Calculated properties

1. ordered SiS$_{1.5}$Se$_{0.5}$ (P1, triclinic): BEEF-vdW atomic volume 29.2 Å3/atom
2. CdCu2GeTeSe3 (Cm): r2SCAN-L atomic volume 24.7 Å3/atom
3. AuLa$_{2}$Rh (R3m, rhombohedral): MS-PBEl atomic volume 27.7 Å3/atom
4. wolframite-type InVO4 (P2/c), +1.5% biaxial strain in the (100) plane, other dimensions held: hybrid DFT (HSE06) theoretical VBM–CBM gap 2.95 eV
5. Mg2GeO4 (I-42m): hybrid DFT (HSE06) theoretical VBM–CBM gap 5.30 eV; vs observed: Mg2GeO4 (spinel, Fd-3m): optical gap = 5.1 eV (film, spectroscopic ellipsometry)
6. AsBiHf (P4/nmm, tetragonal): DFT (LDA) enthalpy of formation -0.24 eV atom⁻¹
7. BiO$_{12}$Y$_{6}$ (R$\bar{3}$, rhombohedral): vdW-DF3-opt1 atomic volume 13.8 Å3/atom
8. ordered W$_{0.5}$Mo$_{0.5}$O$_{3}$ (R3m, rhombohedral), under 6 GPa: MACE-MPA-0 (machine-learned potential) (remark: without LO-TO splitting) top zone-centre optical mode 1060 cm⁻¹
9. BeHg$_{3}$S$_{3}$Te (R3m, rhombohedral): DFT-PBEsol atomic volume 24.1 Å3/atom
10. Cs$_{2}$GaO$_{4}$Sc (P2/m, monoclinic): r2SCAN+D3(BJ) enthalpy of formation -2.22 eV atom⁻¹
11. MnCr2Se4 (P-1), -3% biaxial strain in the (001) plane: HISS (remark: doubtful) theoretical VBM–CBM gap 1.64 eV
12. Cl$_{6}$NaRbTe (P312, trigonal), -1.2% uniaxial strain parallel to [1$\bar{1}$00]: r2SCAN+D3(BJ) atomic volume 32.2 Å3/atom